compound; space group; functional; remark; result
Al5InP6; R3; GFN1-xTB (tight binding); -; "C44 26.93 GPa; ν (Hill average) 0.294; empirically predicted hardness HV 4.992 GPa; isotropic aggregate VP 6.471 km/s; shear sound speed (polycrystalline) 3.497 km/s; Debye temperature derived from elastic moduli 412.9 K"
ZnIn2GeO6; R-3; PET-OMat-S+D3(BJ) (machine-learned potential); -; "C44 49.76 GPa; ν (Hill average) 0.304; isotropic aggregate VP 5.697 km/s; shear sound speed (polycrystalline) 3.025 km/s; Debye temperature derived from elastic moduli 448.2 K"
Ga2Ti6P; P-62m; PET-OMat-S (machine-learned potential); -; "C44 85.56 GPa; ν (Hill average) 0.275; isotropic aggregate VP 6.447 km/s; shear sound speed (polycrystalline) 3.589 km/s; Debye temperature derived from elastic moduli 471.6 K"
GeSSe; P-3m1; rVV10; -; "C44 8.26 GPa; ν (Hill average) 0.310"
Nb3Ti3C4Si2; P3m1; PET-OMAD-S (machine-learned potential); -; "C44 163.9 GPa; ν (Hill average) 0.247; isotropic aggregate VP 7.708 km/s; shear sound speed (polycrystalline) 4.465 km/s; Debye temperature derived from elastic moduli 639.0 K"
SrMgAl2; R3m; SevenNet-l3i5 (machine-learned potential); -; "C44 16.25 GPa; ν (Hill average) 0.307; isotropic aggregate VP 5.139 km/s; shear sound speed (polycrystalline) 2.712 km/s; Debye temperature derived from elastic moduli 301.1 K"
WPd2In; P4/mmm; PET-MAD-S 1.6 (machine-learned potential); -; "C44 79.67 GPa; ν (Hill average) 0.328; isotropic aggregate VP 4.389 km/s; shear sound speed (polycrystalline) 2.221 km/s; Debye temperature derived from elastic moduli 293.3 K"
Y5Zn; P4/mmm; SevenNet-0 (machine-learned potential); -; "C44 4.36 GPa; ν (Hill average) 0.430; isotropic aggregate VP 3.372 km/s; shear sound speed (polycrystalline) 1.182 km/s; Debye temperature derived from elastic moduli 129.5 K"
K2PbSnBi2; P3m1; LDA; -; "C44 14.76 GPa; ν (Hill average) 0.257; isotropic aggregate VP 2.539 km/s; shear sound speed (polycrystalline) 1.453 km/s; Debye temperature derived from elastic moduli 145.4 K"
Al2NP; R3m; LDA; -; "C44 49.73 GPa; ν (Hill average) 0.289; empirically predicted hardness HV 8.531 GPa; isotropic aggregate VP 8.245 km/s; shear sound speed (polycrystalline) 4.491 km/s; Debye temperature derived from elastic moduli 609.3 K"
InGa3Al3P7; R3m; PET-OMAD-S (machine-learned potential); -; "C44 35.26 GPa; ν (Hill average) 0.276; empirically predicted hardness HV 6.176 GPa; isotropic aggregate VP 6.134 km/s; shear sound speed (polycrystalline) 3.412 km/s; Debye temperature derived from elastic moduli 410.1 K"
Au3AgNi2; P4/mmm; EAM (force field); -; "C44 57.39 GPa; ν (Hill average) 0.379; isotropic aggregate VP 3.549 km/s; shear sound speed (polycrystalline) 1.568 km/s; Debye temperature derived from elastic moduli 213.7 K"
Al2SrGe2O8; P-3; SevenNet-l3i5 (machine-learned potential); -; "C44 27.32 GPa; ν (Hill average) 0.313; isotropic aggregate VP 6.014 km/s; shear sound speed (polycrystalline) 3.140 km/s; Debye temperature derived from elastic moduli 423.1 K"
SnPbLa2O6; R-3; PET-MAD-S 1.6 (machine-learned potential); -; "C44 30.66 GPa; ν (Hill average) 0.321; isotropic aggregate VP 4.390 km/s; shear sound speed (polycrystalline) 2.254 km/s; Debye temperature derived from elastic moduli 298.3 K"
ordered Cd0.2Zn0.8S0.8Te0.2; R3m; PET-MAD-S 1.6+D3(BJ) (machine-learned potential); -; "C44 22.26 GPa; ν (Hill average) 0.323; isotropic aggregate VP 4.631 km/s; shear sound speed (polycrystalline) 2.369 km/s; Debye temperature derived from elastic moduli 282.0 K"
SnAl4Sb; P4/mmm; MACE-MPA-0 (machine-learned potential); -; "C44 8.44 GPa; ν (Hill average) 0.416"
TaZn2Al; P4/mmm; PET-OMAD-S (machine-learned potential); -; "C44 89.74 GPa; ν (Hill average) 0.271; isotropic aggregate VP 4.991 km/s; shear sound speed (polycrystalline) 2.798 km/s; Debye temperature derived from elastic moduli 378.5 K"
AlCo2Ge; P4/mmm; SevenNet-0 (machine-learned potential); -; "C44 69.84 GPa; ν (Hill average) 0.378; isotropic aggregate VP 5.820 km/s; shear sound speed (polycrystalline) 2.577 km/s; Debye temperature derived from elastic moduli 379.4 K"
ordered Ba0.5Sr0.5CuZn; P-3m1; PET-OMAD-S (machine-learned potential); -; "C44 13.91 GPa; ν (Hill average) 0.332; isotropic aggregate VP 3.365 km/s; shear sound speed (polycrystalline) 1.686 km/s; Debye temperature derived from elastic moduli 195.0 K"
CuAgTiHf; P4mm; PET-OMat-S (machine-learned potential); -; "C44 78.38 GPa; ν (Hill average) 0.291; isotropic aggregate VP 4.422 km/s; shear sound speed (polycrystalline) 2.401 km/s; Debye temperature derived from elastic moduli 310.0 K"
AlNi2Sr; R-3m; PET-OMat-S (machine-learned potential); -; "C44 16.26 GPa; ν (Hill average) 0.296; isotropic aggregate VP 4.485 km/s; shear sound speed (polycrystalline) 2.413 km/s; Debye temperature derived from elastic moduli 296.1 K"
PtRu5; P-62m; PET-MAD-S 1.6 (machine-learned potential); -; "C44 120.7 GPa; ν (Hill average) 0.278; isotropic aggregate VP 5.730 km/s; shear sound speed (polycrystalline) 3.177 km/s; Debye temperature derived from elastic moduli 439.4 K"
Cu2YAs2; P-3m1; PET-OMat-S (machine-learned potential); -; "C44 23.45 GPa; ν (Hill average) 0.341; isotropic aggregate VP 4.503 km/s; shear sound speed (polycrystalline) 2.213 km/s; Debye temperature derived from elastic moduli 278.2 K"
BiNa2RbBr6; R3; PET-MAD-S 1.6 (machine-learned potential); -; "C44 6.56 GPa; ν (Hill average) 0.340; isotropic aggregate VP 2.392 km/s; shear sound speed (polycrystalline) 1.179 km/s; Debye temperature derived from elastic moduli 120.9 K"
Nb2Hf2CN3; P-3m1; SevenNet-0 (machine-learned potential); -; "C44 106.4 GPa; ν (Hill average) 0.355; isotropic aggregate VP 6.363 km/s; shear sound speed (polycrystalline) 3.020 km/s; Debye temperature derived from elastic moduli 447.4 K"
ScIn4N5; I-4m2; MACE-MPA-0 (machine-learned potential); -; "C44 58.14 GPa; ν (Hill average) 0.324; isotropic aggregate VP 5.303 km/s; shear sound speed (polycrystalline) 2.705 km/s; Debye temperature derived from elastic moduli 359.0 K"
ordered AlSe0.5S0.5; R3m; PET-MAD-S 1.6+D3(BJ) (machine-learned potential); -; "C44 3.97 GPa; ν (Hill average) 0.243"
AlCoIrZr; F-43m; HSE12s; -; "C44 108.5 GPa; maximum local spin moment 1.763 μB; ν (Hill average) 0.285; isotropic aggregate VP 5.486 km/s; shear sound speed (polycrystalline) 3.010 km/s; Debye temperature derived from elastic moduli 402.4 K"
Al5Ir4Ti; P4/mmm; MACE-MPA-0 (machine-learned potential); -; "C44 123.7 GPa; ν (Hill average) 0.307; isotropic aggregate VP 5.475 km/s; shear sound speed (polycrystalline) 2.892 km/s; Debye temperature derived from elastic moduli 398.0 K"
ZrPtPb; F-43m; PBEsol; -; "C44 63.10 GPa; ν (Hill average) 0.313; isotropic aggregate VP 4.147 km/s; shear sound speed (polycrystalline) 2.163 km/s; Debye temperature derived from elastic moduli 256.9 K"
ordered Na0.5Cs0.5CaCl3; R3; PET-MAD-S 1.6+D3(BJ) (machine-learned potential); -; "C44 12.77 GPa; ν (Hill average) 0.315; isotropic aggregate VP 3.973 km/s; shear sound speed (polycrystalline) 2.065 km/s; Debye temperature derived from elastic moduli 223.8 K"
Ga2Al2LuN5; R3m; SevenNet-l3i5 (machine-learned potential); doubtful: the cell is unstable against strain in DFT; "C44 15.14 GPa; ν (Hill average) 0.370"